Simulation summary

[PET-OMat-S (machine-learned potential)] ScNi2Al (space group Fm-3m), Co substituting for Ni, 1 in 16: substitution energy = 0.3 eV
[mBEEF] LaIr4Se8 (space group R-3m, No. 166), I-for-Se substitution (I_Se) (site 1 of 2), 1 in 16 (remark: doubtful: it includes the strain energy of another functional's geometry): substitution energy = -0.2 eV
[MACE-MPA-0+D3(BJ) (machine-learned potential)] AgAuS (space group P21/m, No. 11), Te-for-S substitution (Te_S), 1 in 12: substitution energy = 0.4 eV
[PET-OMat-S (machine-learned potential)] lautite (CuAsS), Cl-for-S substitution (Cl_S), 1 in 8: substitution energy = 0.1 eV